With DFT-r2SCAN, we obtain for Ag2HfF6 in P-62m, No. 189 a first-neighbor distance r(Hf–F) of 2.06 angstrom and a first-neighbor distance r(Ag–F) of 2.44 angstrom. With r2SCAN+rVV10, we obtain for the (110) facet of silver tetraiodozincate in Pmn21, No. 31 (top layer Zn, then I) a directionally averaged tensile surface stress of 0.2 N/m. With r2SCAN with HSE06 band edges, we obtain for Fe on Ti's site in CaTiSiO5 in C2/c (in the growth that favours it most) (remark: further charges may be stable) a defect formation energy at mid-gap of 0.69 eV. With r2SCAN with HSE06 band edges, we obtain for a Ba-site vacancy in rocksalt barium oxide in Fm-3m, No. 225 (at the allowed chemical potentials that minimize its formation energy) a defect formation energy at mid-gap of 0.58 eV. With r2SCAN+U, we obtain for the (101) surface of MgGaVO4 in Imma (ending in half a plane of O over Ga, from the bulk band edges) a conduction band minimum below the vacuum level of 4.52 eV. With DFT-r2SCAN, we obtain for the (0001) facet of SrRh2O6 in P-31m, No. 162 (top layer a half-occupied layer of Sr, then 3 O) a directionally averaged tensile surface stress of -0.9 N/m. Calculations on the (110) facet of Zn2SnSiAs4 in I-42m, No. 121 (top layer a half-occupied layer of Zn, then As, from the bulk band edges) with DFT-r2SCAN yield an ionization potential of 4.73 eV. Calculations on orthorhombic bismuth tungstate in Pca21, No. 29 with r2SCAN with HSE06 band edges yield a p-type doping limit above the VBM of 1.35 eV.